Computed values

Q: What does rigid-ion Morse (force field) give for SnSiO4 (Cmmm) (+2.25% shear strain between [100] and [010]) (remark: without LO-TO splitting)?
A: The top zone-centre optical mode is 939 cm⁻¹.